First-principles data

## RbNa₂CuS₂ (No. 139)
r²SCAN+rVV10 results
ab-plane hole mass: 4.4 m0
hole eff. mass (c direction): 1.2 m0

## KTl₂Cl₃ (No. 71)
r²SCAN+rVV10 results
m_h* along b: 0.42 m0
hole effective mass along the a axis: 1.7 m0
hole eff. mass (c direction): 2.3 m0

## Rb₅GaCl₆ (No. 12)
r²SCAN+rVV10 results
m*_h (13° off [101̄]): 5.6 m0
m*_h (13° off [101]): 7.9 m0
m_h* along b: 39 m0

## CsTlMgBr₆ (No. 149)
r²SCAN+rVV10 results
ab-plane hole mass: 2.2 m0

## PtAuF₆ (No. 2)
r²SCAN results
m*_h (21° off [011]): 2.8 m0
effective hole mass along a direction 13° from the a axis: 5.5 m0
m*_h (10° off [011̄]): 15 m0

## CuScSnTe₃ (No. 63)
r²SCAN+rVV10 results
hole effective mass along the a axis: 0.20 m0
m_h* along b: 0.71 m0
hole eff. mass (c direction): 0.80 m0

## MgMn₄O₈ (No. 6)
r²SCAN+U results
effective hole mass along a direction 4° from the a axis: 3.6 m0
m_h* along b: 4.8 m0
hole eff. mass (4° from ab-plane normal): 20 m0

## K₃Fe₂Cl₉ (No. 164)
r²SCAN+U+rVV10 results
ab-plane hole mass: 2.1 m0
hole eff. mass (c direction): 4.0 m0

## Mn₃GeCl₈ (No. 166)
r²SCAN+U+rVV10 results
ab-plane hole mass: 2.9 m0
hole eff. mass (c direction): 13 m0

## Na6UO6 (R-3)
r²SCAN results
ab-plane hole mass: 6.9 m0
hole eff. mass (c direction): 4.5 m0

## NiSO₄ (No. 62)
r²SCAN+U results
hole effective mass along the a axis: 2.3 m0
m_h* along b: 3.0 m0
hole eff. mass (c direction): 9.9 m0

## Na₂UTiO₆ (No. 146)
r²SCAN results
ab-plane hole mass: 3.2 m0